Within vdW-DF2, the (001) facet of NiAu₂Zn₂ intermetallic (#12) (d_slab = 10.6 Å) is found to have a DOS within ~0.2 eV of EF of 0.415 states/eV per atom. The (100) facet of cobalt manganese sulfide (CoMnS₃) (#11) (d_slab = 17.0 Å) was studied in PBEsol, where its DOS within ~0.2 eV of EF equals 0.532 states/eV per atom, its spin polarisation near the Fermi level equals -1.89 % and its maximum local spin moment equals 2.608 μ_B. Within WC, the (001) surface of PdSbF6 (Fm-3m) (4.2 Å film) is found to have a DOS within ~0.2 eV of EF of 0.334 states/eV per atom. Within PBEsol, the (100) facet of Pt₄CuSn intermetallic (#12) (d_slab = 8.8 Å) is found to have a DOS within ~0.2 eV of EF of 0.747 states/eV per atom. The (11-20) surface of CaAu2Al (R-3m) (8.9 Å film) was studied in SG4 (remark: doubtful), where its DOS within ~0.2 eV of EF equals 0.637 states/eV per atom. A (001) film of Fe₄Zn₃ intermetallic (thickness ≈ 10 Å, indexed as {100} in the underlying cubic cell, Hg substituted for the outermost Zn) was studied in SCAN+rVV10, where its DOS within ~0.2 eV of EF equals 0.584 states/eV per atom, its spin polarisation near the Fermi level equals -36.87 % and its maximum local spin moment equals 2.782 μ_B. Within LDA, the (100) facet of Ni₄ZnAl intermetallic (#12) (d_slab = 7.6 Å) is found to have a DOS within ~0.2 eV of EF of 1.137 states/eV per atom. A (010) film of Pd3Te2 (about 11 Å thick, with Se for the outermost Te) was studied in PBEsol, where its DOS within ~0.2 eV of EF equals 0.613 states/eV per atom. Within HSE06, the (11-20) facet of calcium lanthanum nickel germanide (CaLaNi₄Ge₂) (#187) (d_slab = 8.1 Å) (remark: doubtful) is found to have a DOS within ~0.2 eV of EF of 0.526 states/eV per atom. The (001) facet of nickel germanide (NiGe₄) (#125) (d_slab = 10.4 Å) was studied in r2SCAN (remark: doubtful), where its DOS within ~0.2 eV of EF equals 0.346 states/eV per atom. Within PBEsol, yttrium rhodium aluminum germanide (Y₂RhAl₄Ge₂) (#139) is found to have a DOS within ~0.2 eV of EF of 0.284 states/eV per atom, a modulus of rigidity (Hill average) of 60.42 GPa, an E_Hill of 150.3 GPa, an elastic stiffness constant C11 of 184.2 GPa, an elastic stiffness constant C12 of 49.17 GPa and an elastic stiffness constant C13 of 52.65 GPa. The (010) surface of Sr3Al2Ge2 (Immm) (4.8 Å film) was studied in HSE06, where its DOS within ~0.2 eV of EF equals 0.790 states/eV per atom. The (100) facet of MgCoZn₁₂ intermetallic (#12) (d_slab = 10.4 Å) was studied in PBEsol, where its DOS within ~0.2 eV of EF equals 0.306 states/eV per atom. Within PBEsol, the (100) facet of TiPt₅ intermetallic (#65) (d_slab = 3.9 Å) is found to have a DOS within ~0.2 eV of EF of 0.684 states/eV per atom. CaAu₂In₂ intermetallic (#139) was studied in WC, where its DOS within ~0.2 eV of EF equals 0.482 states/eV per atom. Within rev-vdW-DF2, TiIrPdCu intermetallic (#216) is found to have a DOS within ~0.2 eV of EF of 0.328 states/eV per atom and a Fermi velocity averaged over the Fermi surface of 3.886 10⁵ m/s. quaternary Heusler MnRhCoSn(110) surface (d_slab = 8.6 Å) was studied in HSE06, where its DOS within ~0.2 eV of EF equals 0.337 states/eV per atom, its spin polarisation near the Fermi level equals -0.88 % and its maximum local spin moment equals 4.305 μ_B. Within PBEsol, the (110) facet of BaCaZn intermetallic (#129) (d_slab = 5.4 Å) is found to have a DOS within ~0.2 eV of EF of 1.095 states/eV per atom. The (10-10) facet of ZrAuIn intermetallic (#189) (d_slab = 12.4 Å) was studied in HSE06, where its DOS within ~0.2 eV of EF equals 0.575 states/eV per atom. The (110) facet of YScIrZn intermetallic (#216) (d_slab = 7.1 Å) was studied in r2SCAN+SOC, where its DOS within ~0.2 eV of EF equals 0.695 states/eV per atom. Within r2SCAN, a (0001) film of Ta₂Nb₅ intermetallic (thickness ≈ 13 Å, indexed as {111} in the underlying cubic cell, Mo substituted for the outermost Ta) is found to have a DOS within ~0.2 eV of EF of 1.186 states/eV per atom. The (11-20) surface of Sc4GaGeC2 (P-6m2) (6.5 Å film) was studied in r2SCAN+SOC (remark: doubtful), where its DOS within ~0.2 eV of EF equals 0.372 states/eV per atom. Within MS1, the (10-10) facet of YRu₂ intermetallic (#194) (d_slab = 13.5 Å) is found to have a DOS within ~0.2 eV of EF of 1.178 states/eV per atom. Within PBEsol, Ag₂CuSbTe₄(100) surface (#121) (d_slab = 6.2 Å) is found to have a DOS within ~0.2 eV of EF of 0.573 states/eV per atom.